According to HSE06, AsIrLaPRu (Imm2, #44) (remark: doubtful: it includes the strain energy of another functional's geometry) has an energy relative to the C2221 order of -5.099 meV/atom.